Crystal, Functional, Highest phonon at Γ with LO-TO splitting [cm⁻¹], LO phonon at Γ [cm⁻¹], observed
B1 RbF, PBE+D3, 263, 263, zone-centre LO phonon 286 cm⁻¹ (infrared reflectivity oscillator fit)